| Compound | Case | Functional | Remark | Shortest edge of the pseudocubic cell [Å] | Middle edge of the pseudocubic cell [Å] | Longest edge of the pseudocubic cell [Å] |
|---|---|---|---|---|---|---|
| antipolar Pbca-Hf₀.₅Zr₀.₅O₂ with 12.5% of the host cations replaced by yttrium and 12.5% by tantalum | stress-free, one quasi-random Hf12Zr12Y4Ta4O64 cell | r²SCAN | not checked against measurements | 5.044 | 5.102 | 5.256 |
| nonpolar Pbcn phase of HfO₂ with 3.12% cation-site Sc and 1.56% anion-site F substitution | stress-free, one quasi-random Hf31ScO63F cell | r²SCAN+rVV10 | not checked against measurements | 4.900 | 5.206 | 5.714 |
| antipolar o-HfO₂ (Pbca) | clamped to the polar phase's (001) plane at +1% biaxial strain, in its own lowest orientation | DFT-LDA | not checked against measurements | 4.913 | 5.027 | 5.234 |
| ZrO₂ in the tetragonal P42/nmc phase with 6.25% yttrium and 6.25% niobium substitution on the cation sublattice | stress-free, one quasi-random Zr28Y2Nb2O64 cell | r²SCAN | not checked against measurements | 5.100 | 5.112 | 5.231 |
| tetragonal (P42/nmc) Hf0.5Zr0.5O2 with Be on 3.12% of the cation sites and compensating vacancies on 1.56% of the O sites | clamped to the polar phase's (111) plane at 0% biaxial strain, in its own lowest orientation, one quasi-random Zr16Hf15BeO63 cell | r²SCAN | not checked against measurements; the tetragonal cell is distorted, and is tetragonal only on average | 5.081 | 5.110 | 5.175 |
| monoclinic (P21/c) ZrO2 with Y on 12.5% of the cation sites and compensating vacancies on 3.12% of the O sites | stress-free, one quasi-random Zr28Y4O62 cell | r²SCAN | - | 5.198 | 5.240 | 5.355 |
| Sc-doped tetragonal (P42/nmc) HfO₂ with Sc on 6.25% of cation sites and compensating vacancies on 1.56% of O sites | clamped to the polar phase's (111) plane at -1% biaxial strain, in its own lowest orientation, one quasi-random Hf30Sc2O63 cell | r²SCAN | not checked against measurements; the tetragonal cell is distorted, and is tetragonal only on average | 5.086 | 5.088 | 5.166 |
| In-doped tetragonal (P42/nmc) HfO₂ with In on 6.25% of cation sites and compensating vacancies on 1.56% of O sites | clamped to the polar phase's (111) plane at +2% biaxial strain, in its own lowest orientation, one quasi-random Hf30In2O63 cell | r²SCAN | not checked against measurements; the tetragonal cell is distorted, and is tetragonal only on average | 5.094 | 5.116 | 5.238 |